We ran r²SCAN+rVV10 with HSE06 band edges on a P6_3/mmc barium nickelate (10-10)/P3_121 tellurium (10-10) junction and found that its valence band offset (BaNiO3 relative to Te) is -1.61 eV and its conduction band offset (BaNiO3 relative to Te) is 1.18 eV.
When I-42d CuBS2(110) on I4/mmm Na2HgO2(110) is calculated with r²SCAN+rVV10 with HSE06 band edges, the valence band offset (CuBS2 relative to Na2HgO2) is 1.40 eV and the conduction band offset (CuBS2 relative to Na2HgO2) is 1.34 eV.
When a Cmc2_1 barium magnesium fluoride (010)/Cmcm strontium pyrotantalate (010) junction is calculated with r²SCAN+rVV10 with HSE06 band edges, the valence band offset (BaMgF4 relative to Sr2Ta2O7) is -2.79 eV and the conduction band offset (BaMgF4 relative to Sr2Ta2O7) is 2.32 eV.
When an I4/mmm barium orthostannate (001)/Fm-3m magnesium selenide (100) junction is calculated with r²SCAN+rVV10 with HSE06 band edges, the valence band offset (Ba2SnO4 relative to MgSe) is -1.89 eV and the conduction band offset (Ba2SnO4 relative to MgSe) is 0.00 eV.
When a P-4m2 InGaP2 (112) [zincblende (110)]/P-4m2 Ga2AsP (100) [zincblende (110)] junction, lattice match 3 is calculated with r²SCAN+rVV10 (remark: not checked against measurements), the valence band offset (InGaP2 relative to Ga2AsP) is -0.14 eV and the conduction band offset (InGaP2 relative to Ga2AsP) is -0.15 eV.
When an I4_1/amd indium sulfide (001)/Pm-3m strontium titanate (100) junction is calculated with r²SCAN+rVV10 with HSE06 band edges, the valence band offset (In2S3 relative to SrTiO3) is 0.85 eV and the conduction band offset (In2S3 relative to SrTiO3) is -0.55 eV.
When an I-42d copper indium diselenide (110)/I-42d zinc tin phosphide (110) junction is calculated with r²SCAN+rVV10 with dielectric-dependent hybrid r²SCAN band edges (remark: not checked against measurements), the valence band offset (CuInSe2 relative to ZnSnP2) is 0.08 eV and the conduction band offset (CuInSe2 relative to ZnSnP2) is -0.93 eV.
We ran r²SCAN+rVV10 with HSE06 band edges on F-43m GaSb(110) on Pm-3m SrZrO3(110) and found that its valence band offset (GaSb relative to SrZrO3) is 3.91 eV and its conduction band offset (GaSb relative to SrZrO3) is -0.33 eV.
We ran r²SCAN+rVV10 with HSE06 band edges on a C2/c yttrium orthosilicate (10-1)/P3_121 tellurium (10-10) junction and found that its valence band offset (Y2SiO5 relative to Te) is -3.09 eV and its conduction band offset (Y2SiO5 relative to Te) is 3.06 eV.
When a P6_3/mmc Al5C3N (0001)/Cmcm indium vanadate (010) junction is calculated with r²SCAN+rVV10 with HSE06 band edges, the valence band offset (Al5C3N relative to InVO4) is 3.52 eV and the conduction band offset (Al5C3N relative to InVO4) is 1.18 eV.
When a Pca2_1 PtGeSe (010)/F-43m cadmium sulfide (100) junction is calculated with r²SCAN+rVV10 with HSE06 band edges, the valence band offset (PtGeSe relative to CdS) is 0.56 eV and the conduction band offset (PtGeSe relative to CdS) is -0.65 eV.
When a Pn-3m SiC2N4 (111)/Pnma SrCaSi (001) junction is calculated with r²SCAN+rVV10 with HSE06 band edges, the valence band offset (SiC2N4 relative to SrCaSi) is -3.80 eV and the conduction band offset (SiC2N4 relative to SrCaSi) is 0.92 eV.
We ran r²SCAN+rVV10 with HSE06 band edges on a C2/c calcium dialuminate (100)/P-4m2 Si3Ge (210) [diamond structure (310)] junction and found that its valence band offset (CaAl4O7 relative to Si3Ge) is -3.43 eV and its conduction band offset (CaAl4O7 relative to Si3Ge) is 1.63 eV.
We ran r²SCAN+rVV10 with HSE06 band edges on a P-4m2 AlInP2 (112) [zincblende (110)]/I-42d cadmium tin phosphide (110) junction, lattice match 3 (remark: not checked against measurements) and found that its valence band offset (AlInP2 relative to CdSnP2) is -0.37 eV and its conduction band offset (AlInP2 relative to CdSnP2) is 0.62 eV.
We ran HSE06 on an I-42d copper gallium telluride (110)/I-42d copper aluminum ditelluride (110) junction, lattice match 3 (remark: this method missed its lab check) and found that its valence band offset (CuGaTe2 relative to CuAlTe2) is 0.26 eV and its conduction band offset (CuGaTe2 relative to CuAlTe2) is -0.65 eV.
We ran r²SCAN+rVV10 with HSE06 band edges on F-43m GaAs(110) on I-42d CuInS2(110) and found that its valence band offset (GaAs relative to CuInS2) is 0.59 eV.
When a F-43m gallium antimonide (100)/I-42d cadmium tin arsenide (100) junction, lattice match 3 is calculated with r²SCAN+rVV10 (remark: not checked against measurements), the valence band offset (GaSb relative to CdSnAs2) is 0.51 eV and the conduction band offset (GaSb relative to CdSnAs2) is 0.80 eV.
When I-42d AgInS2(101) on I-42d MgSiAs2(101), fit 2 is calculated with r²SCAN+rVV10 (remark: this method missed its lab check), the valence band offset (AgInS2 relative to MgSiAs2) is 0.27 eV and the conduction band offset (AgInS2 relative to MgSiAs2) is -0.39 eV.
When a P-4m2 AlInAs2 (100) [zincblende (110)]/I-42d silver indium sulfide (110) junction, lattice match 2 is calculated with r²SCAN+rVV10 with dielectric-dependent hybrid r²SCAN band edges (remark: not checked against measurements), the valence band offset (AlInAs2 relative to AgInS2) is 0.98 eV and the conduction band offset (AlInAs2 relative to AgInS2) is 0.81 eV.
We ran r²SCAN+rVV10 with HSE06 band edges on an I4/mmm Ca4P2O (001)/F-43m boron arsenide (110) junction and found that its valence band offset (Ca4P2O relative to BAs) is 0.56 eV and its conduction band offset (Ca4P2O relative to BAs) is 0.84 eV.
When a Fd-3m silicon (100)/Fm-3m hafnium oxide (110) junction is calculated with r²SCAN+rVV10 with HSE06 band edges, the valence band offset (Si relative to HfO2) is 3.46 eV and the conduction band offset (Si relative to HfO2) is -0.86 eV. As measured, the interface of Si with HfO2 has a valence band offset of 2.5 eV (in size, film, internal photoemission) and a conduction band offset of 2 eV (HfO2's edge is the higher, film, internal photoemission).
When an I-42d cadmium tin phosphide (110)/I-42d copper aluminum ditelluride (110) junction is calculated with HSE06 (remark: not checked against measurements), the valence band offset (CdSnP2 relative to CuAlTe2) is -0.38 eV and the conduction band offset (CdSnP2 relative to CuAlTe2) is -1.29 eV.
When a Pnma lanthanum rhodate (001)/Fm-3m lead telluride (110) junction is calculated with r²SCAN+rVV10 with HSE06 band edges, the valence band offset (LaRhO3 relative to PbTe) is -1.17 eV.
We ran r²SCAN+rVV10 with HSE06 band edges on C2/m As2Te3(001) on F-43m ZnS(100) and found that its valence band offset (As2Te3 relative to ZnS) is 0.71 eV and its conduction band offset (As2Te3 relative to ZnS) is -2.03 eV.
When P-3m1 Ge2Sb2Te5(0001) on P63mc CdSe(10-10) is calculated with r²SCAN+rVV10 with HSE06 band edges, the valence band offset (Ge2Sb2Te5 relative to CdSe) is 0.89 eV and the conduction band offset (Ge2Sb2Te5 relative to CdSe) is -0.24 eV.
We ran r²SCAN+rVV10 with HSE06 band edges on a P6_3/mmc tungsten disulfide (0001)/R-3 zinc metatitanate (0001) junction and found that its valence band offset (WS2 relative to ZnTiO3) is 1.18 eV and its conduction band offset (WS2 relative to ZnTiO3) is -2.08 eV.
When an Immm K2PtS2 (013)/R-3m Ca2PI (0001) junction is calculated with r²SCAN+rVV10 with HSE06 band edges, the valence band offset (K2PtS2 relative to Ca2PI) is 0.77 eV and the conduction band offset (K2PtS2 relative to Ca2PI) is 0.85 eV.
When an I4/mmm Sm2O2Te (102)/Pm-3m strontium titanate (100) junction is calculated with r²SCAN+rVV10 with HSE06 band edges (remark: 4f levels left out), the valence band offset (Sm2O2Te relative to SrTiO3) is 2.49 eV and the conduction band offset (Sm2O2Te relative to SrTiO3) is 1.18 eV.
We ran r²SCAN+rVV10 with HSE06 band edges on an I4/m barium calcium tungstate (112)/Pnnm ruthenium diantimonide (010) junction and found that its valence band offset (Ba2CaWO6 relative to RuSb2) is -2.95 eV and its conduction band offset (Ba2CaWO6 relative to RuSb2) is 0.78 eV.
We ran r²SCAN+rVV10 with HSE06 band edges on a Fm-3m ceria (110)/Amm2 barium titanate (010) junction and found that its valence band offset (CeO2 relative to BaTiO3) is 0.12 eV and its conduction band offset (CeO2 relative to BaTiO3) is 0.08 eV.
When a Pnma strontium carbonate (001)/I4/mmm barium orthoplumbate (112) junction is calculated with r²SCAN+rVV10 with HSE06 band edges, the valence band offset (SrCO3 relative to Ba2PbO4) is -0.92 eV and the conduction band offset (SrCO3 relative to Ba2PbO4) is 3.08 eV.
When a Pm-3m barium zirconate (100)/F-43m indium antimonide (100) junction is calculated with r²SCAN+rVV10 with HSE06 band edges, the valence band offset (BaZrO3 relative to InSb) is -3.39 eV and the conduction band offset (BaZrO3 relative to InSb) is 1.20 eV.